{"formula": "HF assisted by trifluoroacetic acid at T = 200 °C and P = 3000 Pa", "xc": "B3LYP-D3(BJ) saddle energies with OrbMol vibrations in Eyring rates", "remark": "the pressure is the additive's, beside 1,000 Pa of HF", "helper's share of the nitride's rate": 0.98, "log10 of the selectivity for nitride": 5.51}